lead mercury tin selenide Pb2HgSn3Se6 (space group C2/m), under uniaxial strain of -1% in the [010] direction; r2SCAN (remark: without LO-TO splitting); highest zone-center phonon frequency: 184 cm-1
As2 Si1 Sn1 (space group I-42d); PET-OMAD-S (machine-learned potential) (remark: doubtful: the cell is unstable against strain in DFT); elastic constant C11: 97.41 GPa; elastic constant C12: 61.69 GPa; elastic constant C13: 32.16 GPa; elastic constant C33: 33.39 GPa; elastic constant C44: 13.40 GPa
YLuV2Se8 (space group I-4); r2SCAN; formation energy: -1.08 eV/atom
Cs2AcLaTeS3 (space group Pm), on the lattice of Cs2AcLaSeS3; r2SCAN; mean distance to the nearest neighbour: 3.091 Å; mean distance from the Te site to its 3 nearest neighbours: 3.230 Å
Y-Ru-Zn compound Y3RuZn2 (space group P4/mmm); PBEsol; density of states within about 0.2 eV of the Fermi level: 0.807 states/eV per atom
LaAgMo2O8 (space group I-4), at 15 GPa; PBEsol (remark: without LO-TO splitting); highest zone-center phonon frequency: 884 cm-1
Ba-Cu-Zn-Ga compound BaCuZnGa2 (space group I-4m2); r2SCAN; resistivity times mean free path, ρλ (along c): 16.54 10⁻¹⁶ Ω m²
BeHg3Te3S (space group R3m); PET-OMat-S (machine-learned potential); bulk modulus: 39 GPa
Au3 S3 Se1 V1 (space group R3m); r2SCAN; mean electron effective mass: 1.78 m_e
sodium aluminum gallium sulfide Na2AlGaS4 (space group I-42m); PBEsol; shear modulus (Hill average): 18.86 GPa; Young's modulus (Hill average): 48.28 GPa; elastic constant C11: 49.51 GPa; elastic constant C12: 31.74 GPa; elastic constant C13: 11.08 GPa
Ti2Co (space group I4/mmm), at 2 GPa; HSE06; calculated band gap: 0.00 eV; vs experimental value: Ti2Co (Fd-3m) at ambient pressure: band gap 0 eV (a metal, no gap)
Ti-Au compound Ti2Au3 (space group P4/nmm); PBEsol; elastic constant C13: 132.5 GPa; elastic constant C33: 273.0 GPa; elastic constant C44: 87.47 GPa; largest spin moment on one atom: 0.235 μB; Poisson's ratio (Hill average): 0.347
Ba-Sr-Pb compound Ba3Sr5Pb16 (space group Pm); PET-MAD-S 1.6 (machine-learned potential); shear modulus (Hill average): 12.57 GPa; Young's modulus (Hill average): 32.47 GPa; Poisson's ratio (Hill average): 0.291; longitudinal speed of sound in a polycrystal: 2.291 km/s; transverse speed of sound in a polycrystal: 1.243 km/s; elastic Debye temperature: 125.7 K
magnesium cadmium mercury sulfide Mg2Cd3HgS6 (space group P3m1); HISS+SOC; calculated smallest direct gap: 2.302 eV
Al2 Bi3 In2 P1 (space group R3m); r2SCAN; formation energy: -0.07 eV/atom
Co-Pd-Mn compound Co3PdMn4 (space group Im-3m), in the unit cell of Co3NiMn4; HSE06 (remark: without LO-TO splitting); highest zone-center phonon frequency: 300 cm-1
Cl4 La4 S1 Se3 (space group Pm); r2SCAN; lattice constant a: 7.600 Å; lattice constant b: 4.348 Å; lattice constant c: 9.114 Å; density: 5.329 g/cm³; mean distance to the nearest neighbour: 2.963 Å; β of the conventional cell: 90.22 °
radium strontium bromide RaSrBr4 (space group R-3m), (0001)-plane biaxial strain: +2%; LDA+SOC; calculated smallest direct gap: 3.790 eV
W-Ru-Co compound WRu2Co (space group P4/mmm); MS2; formation energy: -0.03 eV/atom
Cl2 La2 O1 S3 Sn2 (space group Pm); PBEsol; mean electron effective mass: 0.49 m_e
rubidium sodium magnesium selenide RbNaMgSe2 (space group I-4m2); PBEsol; bulk modulus: 20 GPa
lanthanum niobium selenide LaNbSe4 (space group I41/a); r2SCAN; volume: 28.8 Å³/atom
sodium silver sulfide NaAgS (space group Cmme); r2SCAN (remark: without LO-TO splitting); highest zone-center phonon frequency: 321 cm-1
Ge1 O8 Si3 (space group Pmmm); PBEsol; lowest optical phonon at the zone centre (negative if imaginary): 191.8 cm⁻¹; mean lattice thermal conductivity at 300 K: 46.76 W/(m K); mean lattice thermal conductivity at 300 K with a single isotope of each element: 48.48 W/(m K)
L12 Pd3Au (space group Pm-3m); LDA; density of states within about 0.2 eV of the Fermi level: 1.383 states/eV per atom
Ge1 Si3 Sn2 (space group I-4m2); PET-OMAD-S (machine-learned potential); shear modulus (Hill average): 32.95 GPa; Young's modulus (Hill average): 84.09 GPa; elastic constant C11: 112.4 GPa; elastic constant C12: 28.39 GPa; elastic constant C13: 46.95 GPa; elastic constant C33: 93.52 GPa
Cu-Au-Sn compound CuAuSn (space group F-43m); GAM; volume: 22.4 Å³/atom
Hf2GaN (space group R-3m); rev-vdW-DF2; volume: 15.3 Å³/atom
Ba1 P2 S8 Ti1 (space group P-3); HSE06; calculated band gap: 1.59 eV
zirconium titanium silicide ZrTi2Si2 (space group P4/mbm); vdW-DF-cx; calculated band gap: 0.00 eV
iron ruthenium boride FeRuB2 (space group Imm2); OFR2; formation energy: -0.23 eV/atom
Co2 La1 Mn2 P4 Y1 (space group C222); HSE06; formation energy: -0.62 eV/atom